First-principles data

| Formula | Space group | Method | Result |
|---|---|---|---|
| MgRbPO4 | Pnma, #62 | r²SCAN | hole effective mass along the b axis 1.9 m₀; effective hole mass along the crystallographic c axis 2.1 m₀; hole effective mass along [100] 50 m₀ |
| PaKRbO4 | I4mm, #107 | r²SCAN | V/N 19 A^3/atom |
| Zn4Ba3Ge4 | Immm, #71 | r²SCAN | lightness (L*) 76; a* coordinate in CIELAB color space -1; b* coordinate in CIELAB colour space 0.00; metric chroma C*_ab 1 |
| NiMg | P63/mmc, #194 | r²SCAN | V_zz(Ni) -3.39 ×10²¹ V/m²; asymmetry parameter of the electric field gradient at Ni 0.43; magnitude of the Ni quadrupole coupling constant 13.3 MHz; highest NQR transition frequency for Ni 6.84 MHz |
| rock-salt TbSe | Fm-3m, #225 | r²SCAN | stiffness coefficient c11 218 GPa; stiffness coefficient c12 22.7 GPa; stiffness coefficient c44 14.9 GPa |
| CuCo6La12 | Im-3, #204 | r2SCAN + SOC | orbital moment μ_L of La for spins parallel to the c axis -0.003 μB; orbital moment μ_L of Co for spins parallel to the c axis 0.038 μB; m_orb(La) for M ∥ a -0.002 μB; m_orb(Co) for M ∥ a 0.038 μB |
| FeLa2N2 | I4/mmm, #139 | r²SCAN | average Bader charge of La 1.66 e; average Bader charge of Fe 0.11 e; average Bader charge of N -1.71 e |
| TiMgCsI6 | C2, #5 | r2SCAN+U+rVV10 | electron effective mass m_n* (density of states) 5.5 m₀; effective density of states at the conduction band edge at 300 K 3.3e+20 per cm³; separation between the lowest conduction band and the next one of the same spin 0.08 eV; energy offset to the CBM of the other spin channel 0.70 eV; hole effective mass 5.8 m₀; m*_DOS,h 4.9 m₀ |